DFT results

Ta4ScV7 (space group Cmm2), close pair by TPSS (remark: doubtful: the average over energy may be far from the value at the Fermi level itself, and can even change the other way) => near-Fermi-level density of states (DOS, window half-width ≈ 0.4 eV) 1.340 states/eV per atom
beta-PbO2 (space group P42/mnm), Sr substituting for Pb, 1 in 8 by rSCAN => calculated HOMO-LUMO gap 0.000 eV
Ca3Sb2S4Te2 (space group C2/m), neutral vacancy on the Ca sublattice (V_Ca) (site 1 of 2), 33-atom cell, μi = μi(pure element) by r2SCAN+D3(BJ) => E_form 6.95 eV
AlB2-type niobium diboride, Mg dopant on a Nb site (Mg_Nb), substituted fraction x = 1/8 by PET-MAD-S 1.6 (machine-learned potential) => substitution energy E_sub 1.00 eV
Zn4Cu5Ag (space group P4/mmm) by r2SCAN meta-GGA => volume 12.8 Å^3/atom
Hf4TiN5 (space group I4/m), (110) surface, 14.9 Å film by PBEsol+DMFT => maximum dynamically screened moment of a d shell in the paramagnetic state 0.166 μ_B, max. d-shell μ_inst 1.451 μ_B, quasiparticle mass enhancement 1.084
Al3GaZn4La2 (space group P-4m2), neutral Zn on the La site (Zn_La), 30-atom supercell by BEEF-vdW => near-Fermi-level density of states (DOS, window half-width ≈ 0.4 eV) 0.354 states/eV per atom
Sc2GeTe (space group P63/mmc) by MACE-MPA-0 (machine-learned potential) => min. optical phonon freq. at Γ (imag. as negative) 74.95 1/cm
Al3Ga4Ag(010) surface (space group C2/m), 4.3 Å thick film by HSE06 hybrid DFT => WF 4.44 eV
Zn4Ca5Ge(110) surface (space group P4/mmm), 5.1 Å thick film by HSE06 hybrid DFT (remark: doubtful: it includes the strain energy of another functional's geometry) => surface energy σ 0.61 J/m2
P4N6O(010) surface (space group Pnnm), 3.4 Å thick film by PET-OMAD-S (machine-learned potential) => surface energy σ 1.30 J/m2
RuHf2Ge2(100) surface (space group P4/mbm), 12.8 Å thick film by HSE06 hybrid DFT => near-Fermi-level density of states (DOS, window half-width ≈ 0.2 eV) 0.417 states/eV per atom
orthorhombic beryllium silicon nitride(100) surface, 12.4 Å thick film by HSE06 hybrid DFT => average nearest-neighbour interatomic distance 1.689 Å, slab thickness between the outermost nuclei 10.69 Å, shortest interatomic distance d_min 1.558 Å
CoRhMgSi (space group F-43m), neutral Co on the Mg site (Co_Mg), 32-atom cell, μi = μi(pure element) by DFT (PBEsol) => E_form 1.02 eV
Hg2CdTe3 (space group Cmc21) by PET-OMAD-S (machine-learned potential) => S-wave velocity of the polycrystalline material 1.252 km s⁻¹, Debye temperature (elastic) 129.1 K
BaSi4O9 (space group P-6c2), Pb dopant on a Si site (Pb_Si) (4-fold site), substituted fraction x = 1/8 by r2SCAN meta-GGA => calculated widest band gap in the vicinity of the Fermi level 2.738 eV, calculated HOMO-LUMO gap 2.738 eV